DFT results

Calculations on C interstitial at the asymmetric Σ27 (1 4̄ 1)/(1̄1 4̄ 5) grain boundary in bcc Mo (θ = 35.4°) (number 7 of 67 candidate sites, most stable first, ranked by a machine-learned force field, solute areal density 0.79 nm⁻²) with PBEsol + Landauer transport (remark: the same calculation in r2SCAN missed its lab check on pure metals' clean boundaries) yield a solute-induced increase in specific grain boundary resistance of 0.039 fΩ m², a resistance–area product (RA) of 0.948 fΩ m², a mean electron reflection probability for incidence from the (1 4̄ 1) grain of 54.7 %, a mean electron reflection probability for incidence from the (1̄1 4̄ 5) grain of 54.1 % and a Landauer–Büttiker conductance per unit area of 0.5742 ×10¹⁵ S/m².

Calculations on boron impurity at the Σ5 (210)[001] symmetric tilt boundary in fcc rhodium (interstitial occupancy, solute areal density of 3.1×10¹⁴ cm⁻²) with LAK + Landauer transport (remark: the same calculation in r2SCAN missed its lab check on pure metals' clean boundaries; may not be converged) yield a solute-induced increase in specific grain boundary resistance of 0.036 fΩ m², a resistance–area product (RA) of 0.338 fΩ m², a mean electron reflectivity of 44.5 % and a Landauer–Büttiker conductance per unit area of 1.316 ×10¹⁵ S/m².

With r²SCAN + Landauer transport, we obtain for N guest atoms at the symmetric (112̄4)[11̄00] tilt boundary of hcp Ru (interstitial occupancy, solute areal density of 1.55×10¹⁴ cm⁻²) (remark: this method missed its lab check on pure metals' clean boundaries; may not be converged) a solute-induced increase in specific grain boundary resistance of -0.094 fΩ m², a resistance–area product (RA) of 0.649 fΩ m², a mean electron reflectivity of 53.4 % and a Landauer–Büttiker conductance per unit area of 0.8226 ×10¹⁵ S/m².

Calculations on Mo on the Ni site at the Σ3 (112)[11̄0] symmetric tilt grain boundary of CsCl-type NiAl (solute coverage 1.24 atoms/nm²) with LAK + Landauer transport (remark: the same calculation in r2SCAN missed its lab check on pure metals' clean boundaries; may not be converged) yield a solute-induced increase in specific grain boundary resistance of 0.331 fΩ m², a resistance–area product (RA) of 0.637 fΩ m², a mean electron reflectivity of 40.0 % and a Landauer–Büttiker conductance per unit area of 0.6270 ×10¹⁵ S/m².

With r²SCAN + Landauer transport, we obtain for Ag at the Σ11 [11̄0] symmetric tilt grain boundary with (332) boundary plane in fcc Cu (taking the place of copper atoms, 0.83 solute atoms per square nanometre) (remark: this method missed its lab check on pure metals' clean boundaries; may not be converged) a solute-induced increase in specific grain boundary resistance of 0.003 fΩ m², a resistance–area product (RA) of 0.185 fΩ m², a mean electron reflectivity of 17.2 % and a Landauer–Büttiker conductance per unit area of 0.9289 ×10¹⁵ S/m².